[r²SCAN] ZnAl2Se3S (space group P1): volume per atom = 23.4 Å^3/atom
[HSE06 with spin–orbit coupling] orthorhombic MgAlON (space group Pca21), n-type conduction: Seebeck coefficient S at T = 300 K and doping concentration 1e+18 cm⁻³ = -352 uV/K, Seebeck coefficient S at T = 300 K and doping concentration 1e+19 cm⁻³ = -167 uV/K, Seebeck coefficient S at T = 300 K and doping concentration 1e+20 cm⁻³ = -47 uV/K
[r²SCAN and HSE06] triclinic Gd3Lu5O12 (space group P1) (remark: signs depend on the cell's orientation): piezoelectric strain coefficient d31 = 0.1 pC/N, piezoelectric strain coefficient d32 = -0.1 pC/N, piezoelectric strain coefficient d33 = 0.1 pC/N, piezoelectric strain coefficient d34 = 0.5 pC/N, piezoelectric strain coefficient d35 = 0.3 pC/N, piezoelectric strain coefficient d36 = 0.2 pC/N
[PBEsol+U] monoclinic MgMnTi(PO4)3 (space group Cc) (remark: without LO-TO splitting): ω_max(Γ) = 1186 cm-1